Computed values

Compound, Space group, System, Method, Remark, Result
bare TiN(100) slab, -, "reaction RuO4 → RuO3* + O* at a full inhibitor layer of benzenethiol (bound by PhSH → C6H5S* + ½ H2; 2.8 per nm²), less one molecule per cell,, 1.78 nm² surface unit cell, gas-phase pressure of 10 Pa", transition-state theory on r2SCAN+rVV10, "not checked against measurements; from a constrained structure, not a true saddle; other bonds change too; the inhibitors move aside, over an unknown barrier; with estimated vibrations", "log10(r_net / s⁻¹) per site at 150 °C, competing reactions neglected 4.3; log10(r_net / s⁻¹) per site at 250 °C, competing reactions neglected 4.3; log10(r_net / s⁻¹) per site at 350 °C, competing reactions neglected 4.2"
CH₃NCH₂(a) → CH₃NCH(a) + H(a) on the Ir(111) facet, -, -, r2SCAN+rVV10//rev-vdW-DF2, not checked against measurements, reaction energy at infinite separation of the adsorbed species -0.31 eV
InGaZnO₄ in a low-density amorphous state at 5.24 g/cm³, -, "Ga atom (bonded to 4 O at 1.81 to 1.88 Å) (the 4th highest in coupling of 4 such), quenched structure 3, no defects", r²SCAN, such values missed their lab check; a learned potential made the glass, ⁷¹Ga quadrupole coupling C_Q (eQV_zz/h) -12.5 MHz; quadrupole asymmetry parameter η 0.75
monoclinic arsenic triselenide, -, "substitutional La impurity at the As site, 4e site, 3-fold Se coordination, ⟨d⟩ = 2.42 Å", r2SCAN+rVV10 with HSE06 band edges, a further charge may be stable, q_max (stable charge states) 2 e; lowest stable charge state 0.00 e
L12 Zn₃Nb, -, -, GGA-PBEsol, not checked against measurements, λep 0.174; transport EPC constant λtr 0.206; ω_log 18.5 meV
amorphous In-Ga-Zn oxide (In:Ga:Zn = 10:1:1), -, "O atom (neighbours Ga at 1.81 Å (which has 4 O), In at 2.18 Å (7 O), In at 2.21 Å (6 O), In at 2.63 Å (5 O); 2.59 Å from the defect) at interstitial H (charge -1; as H on metal; nearest metals In at 1.9 Å, In at 2.0 Å, Ga at 2.8 Å, Ga at 3.0 Å and In at 3.1 Å)", r²SCAN, such values missed their lab check; a learned potential made the glass; usually not the lowest form at this charge, C_Q(¹⁷O) 3.48 MHz; quadrupole asymmetry parameter η 0.45
breakdown of Al(CH₃)₂ already adsorbed on rhodium (211) into Al(CH₃)* and CH₃*, -, -, rev-vdW-DF2, -, "r(Al···C) of the scissile bond in the transition structure 2.67 angstrom; imaginary frequency of the transition state (magnitude, rigid slab) 96 cm⁻¹; q_Bader(ads) at the TS 1.20 e; ZPE correction to the forward barrier -0.02 eV"
gas-phase dissociation HfCl3(SMe)⁺ → HfCl2(SMe)⁺ (rearranged) + Cl, -, -, ωB97M-V//ωB97X-D3(BJ), not checked against measurements, energy of dissociation at 0 K 3.26 eV
non-crystalline Si₃N₄ with 4.3 surface NH₂ and 4.3 surface NH per square nanometer, -, "reaction N-[C3H7Cl2Si]* + Hf(NMe2)4 → N-Hf(NMe2)3* + [C3H7Cl2Si]NMe2 (Hf(NMe2)4 = tetrakis(dimethylamido)hafnium) at a full inhibitor layer of trichloro(propyl)silane (bound by Si(nPr)Cl3 + H* → SiC3H7Cl2* + HCl; 2.6 per nm²), less one molecule per cell,, 1.16 nm² surface unit cell, gas-phase pressure of 10 Pa", transition-state theory on ωB97M-V//r2SCAN+rVV10, "not checked against measurements; a higher saddle may lie on the way; from a constrained structure, not a true saddle; its edge-sharing tetrahedra may be unusually reactive; one patch of a glass that a learned potential made; the separated products may be too high; the slab has a lower form; with estimated vibrations", "log10(r_net / s⁻¹) per site at 150 °C, competing reactions neglected -28.1; log10(r_net / s⁻¹) per site at 250 °C, competing reactions neglected -24.1; log10(r_net / s⁻¹) per site at 350 °C, competing reactions neglected -21.3"
tetragonal germanium dioxide, -, "Ge vacancy, charge -1, spin 1/2, about Cs symmetry, nucleus: O with 1 O at 1.33 Å and 2 Ge at 1.93 to 2.03 Å, 1.33 Å from the atom with the most spin", PBEsol on HSE06 geometries, the state is in doubt, a_iso(¹⁷O) -8.71 MHz; b(¹⁷O) in A∥ = a + 2b -32.2 MHz; ¹⁷O CQ -11.7 MHz; ∫(ρ↑ − ρ↓) dV over the atom's Voronoi cell 0.178 electrons
3C-silicon carbide, F4̄3m, "substitutional Cl impurity at the C site, 1E20 defects/cc, defect charge +3, free-carrier scattering off", HSE06 (partly with r2SCAN force constants) + T-matrix and Boltzmann transport, "the same calculation in r2SCAN missed its lab check on dopants that give free carriers; the defect's scattering is probably a little low; may not be converged in the phonon mesh; from a small supercell, whose images affect the defect strongly", 300 K lattice thermal conductivity with phonon MFPs boundary-limited to 20 nm 29.2 W m-1 K-1; 300 K lattice thermal conductivity with phonon MFPs boundary-limited to 100 nm 62.7 W m-1 K-1; 300 K lattice thermal conductivity with phonon MFPs boundary-limited to 1000 nm 118 W m-1 K-1
"adsorbed H₂ on tetragonal MoSi₂(112) (Si termination, Si precoverage 12.1 nm⁻²)", -, slab cell with a surface area of 1.24 nm², RPBE//rev-vdW-DF2, the same calculation in rev-vdW-DF2 missed its lab check on clean surfaces, adsorption energy (negative values indicate binding) 0.02 eV; weakening of adsorption relative to the clean surface (positive if weaker) 0.00 eV
zinc-blende SiGe, F4̄3m, "substitutional Hg impurity at the Si site, ordered alloy, total magnetic moment 3 μB for q = +1 and 2 μB for q = 0", r²SCAN, the spin is unsure; a lower electronic state was found; one charge would lose its carrier to a band; such values missed their lab check, "relaxation energy in charge state +1, from the equilibrium geometry of charge state 0 0.04 eV; Huang-Rhys parameter for charge state +1, from the relaxed geometry of charge state 0 1.8; 1D effective phonon energy ħΩ, charge +1, +1/0 CCD 22 meV; relaxation energy in charge state 0, from the equilibrium geometry of charge state +1 0.04 eV; Huang-Rhys parameter for charge state 0, from the relaxed geometry of charge state +1 1.9; 1D effective phonon energy ħΩ, charge 0, +1/0 CCD 23 meV"
"dissociative electron ionisation of an isolated AsH₃ molecule giving neutral AsH₂, H⁺ and 2 outgoing electrons", -, -, CCSD(T)//ωB97X-D3(BJ), -, thermochemical reaction threshold ΔE(0 K) 16.71 eV
Ru(0001) (clean surface), -, "reaction Si(OH)(OtBu)3 → Si(OtBu)3* + OH* (Si(OH)(OtBu)3 = tris(tert-butoxy)(hydroxy)silane), 1.01 nm² surface unit cell, gas-phase pressure of 10 Pa", transition-state theory on rev-vdW-DF2//r2SCAN+rVV10, "this method missed its lab check on sticking probabilities; a lower path may exist; crowded by its periodic images; the product can fall back, so it assumes a further step that takes 1 s; with estimated vibrations", "log10(r_net / s⁻¹) per site at 150 °C, competing reactions neglected 0.2; log10(r_net / s⁻¹) per site at 250 °C, competing reactions neglected -0.8; log10(r_net / s⁻¹) per site at 350 °C, competing reactions neglected -3.2; log10(r_net / s⁻¹) per site at 450 °C, competing reactions neglected -4.9"
Si2N2O, Cmc21, "C on N's site, charge 0, spin 1/2, about C1 symmetry, nucleus: Si with 1 O at 1.62 Å and 3 N at 1.72 to 1.73 Å, 4.44 Å from the atom with the most spin", HSE, the isotropic part lacks core polarization, weakest principal silicon-29 hyperfine coupling -5.11 MHz; ²⁹Si hyperfine parameter A2 (principal values ordered by magnitude) -5.21 MHz; largest-magnitude principal value of the ²⁹Si hyperfine tensor -7.53 MHz